1. bond-breaking step MoO$_2$Cl$_2$* → MoOCl$_2$* + O* on oxygen-precovered molybdenum (110), 10.7 O nm⁻², surface cell area 1.12 nm²: harmonic transition-state theory on r2SCAN+rVV10//rev-vdW-DF2 (remark: the same calculation in rev-vdW-DF2 missed its lab check on clean surfaces' barriers; the layer has a lower arrangement that the search missed; the barrier may be far too high, as the path may not begin at the reactant's lowest pose; the layer rearranges into a higher form than its reference, and a lower one may exist; may be too fast, as any rise to the separated fragments isn't counted) log10 of the reaction probability per collision from the gas (300 °C, if the layer doesn't block it) 0.0
2. decomposition of surface-bound RhCl(PF3)2 to surface-bound Rh(PF3)2 and Cl on Rh(111) already carrying 2.5 Cl adatoms per nm², surface cell area 1.57 nm²: harmonic transition-state theory on optB88-vdW//rev-vdW-DF2 (remark: the same calculation in rev-vdW-DF2 missed its lab check on clean surfaces' barriers; may be too fast, as any rise to the separated fragments isn't counted) log10 of the reaction probability per collision from the gas (300 °C, if the layer doesn't block it) 0.0